First-principles data

crystal & space group & system & functional & calculated E$_{gap}$ [eV] \\
\hline
Cu$_{2}$AlNi & I$\bar{4}$m2, No. 119 & - & HSE06 hybrid DFT & 0.00 \\
RuMoNbTi & F$\bar{4}$3m, No. 216 & - & AM05 & 0.00 \\
Si$_{4}$C$_{3}$Ge & P$\bar{4}$3m, No. 215 & +1% biaxial strain in the (001) plane & HSE06 hybrid DFT & 0.00 \\
Ag$_{3}$PO$_{4}$ (trisilver phosphate) & I$\bar{4}$2m, No. 121 & - & M08-SO & 4.56 \\
CuFr$_{2}$F$_{5}$ & P4/mmm, No. 123 & - & HSE06 hybrid DFT & 2.21 \\
CrBa$_{2}$SbO$_{6}$ & Fm$\bar{3}$m, No. 225 & +0.75% biaxial strain in the (111) plane & HSE06 hybrid DFT & 2.68 \\
TiHfPb$_{2}$O$_{6}$ & Imm2, No. 44 & at 4 GPa & HSE06 hybrid DFT & 2.89 \\
Al$_{4}$NP$_{3}$ & Amm2, No. 38 & at 8 GPa & GGA-PBEsol & 0.00 \\